Simulation summary

## La3Ag2Zn (P4/mmm, No. 123), (110) slab, 7.9 Å slab
HSE06 results
density of electronic states g(E) within roughly 0.2 eV on either side of the Fermi level: 0.790 states/eV per atom

## CdZrF6 (Fm-3m, No. 225), (001) slab, 12.7 Å slab
r²SCAN results
EA: 3.77 eV

## Al6P5Sb (C2, No. 5), (100) slab, 17.7 Å slab
BEEF-vdW results
calculated band gap E_g: 1.00 eV

## Sc3IrGa2Al3, (10-10)-oriented film, film thickness ~12 Å, plane indexed on the ordered lattice
PBEsol results
unit cell dimension a: 4.090 Å
lattice constant b: 6.625 Å
mean nearest-neighbour (NN) spacing: 2.628 Å
separation of the outermost nuclei along the surface normal: 10.24 Å

## CdAt2 (R-3m, No. 166)
PET-MAD-S 1.6+D3(BJ) (machine-learned potential) results
remark: without LO-TO splitting
top zone-centre optical mode: 114 cm-1

## Ca3PBr2Cl (P4/mmm, No. 123)
r²SCAN results
electron band mass: 0.43 m_0

## delafossite CuAlO2 (R-3m), Tl substituting for Al, 1 in 16
PBEsol results
calculated maximum gap around the Fermi energy: 1.552 eV
calculated energy gap between occupied and unoccupied states: 1.552 eV

## 4H-NbSe2 (P-6m2), Br substituting for Se (site 1 of 4), 1 in 24
LAK results
density of electronic states g(E) within roughly 0.4 eV on either side of the Fermi level: 0.695 states/eV per atom

## Sr2Ag2SeTeF2 (P4mm, No. 99), Y_{Sr} center (site 1 of 2), 1 out of 8
HSE06 results
remark: doubtful: it includes the strain energy of another functional's geometry
ΔE_sub: 1.50 eV

## Ga2Al2AsSb3 (C2, No. 5), neutral V_{As} center, 32-site supercell
LDA results
calculated energy gap between occupied and unoccupied states: 0.000 eV

## Mg10NiRh7Bi2 (I4/mmm, No. 139), near configuration
r²SCAN results
density of electronic states g(E) within roughly 0.4 eV on either side of the Fermi level: 0.444 states/eV per atom
pairwise interaction energy ΔE_int (positive = repulsive): 0.044 eV

## PdSe (R3m, No. 160), (11-20) slab, 5.3 Å slab
PBEsol results
surface formation energy: 0.60 J/m2

## HfMnIr2 (Fm-3m, No. 225), Rh_{Ir} center, 1 out of 16
PBEsol results
density of electronic states g(E) within roughly 0.4 eV on either side of the Fermi level: 0.419 states/eV per atom
spin polarization near the Fermi level: -14.82 %
total spin moment per cell: 38.84 μB
largest local spin magnetic moment μ_spin: 3.874 μB

## Cd2SnGeAs4 (I-42m, No. 121), (100) slab, 11.8 Å slab
LDA results
E_vac − E_VBM: 5.03 eV

## SnGe5Si8 (Cm), neutral Ge vacancy (next to 3 Ge and 1 Si), 42-atom cell
TM results
remark: doubtful: the moment doesn't fit the electron count, so bands are partly filled on this k-mesh
calculated energy gap between occupied and unoccupied states: 0.000 eV

## Ag5BiTe6 (C2/m)
r2SCAN+SOC results
density of electronic states g(E) within roughly 0.4 eV on either side of the Fermi level: 0.532 states/eV per atom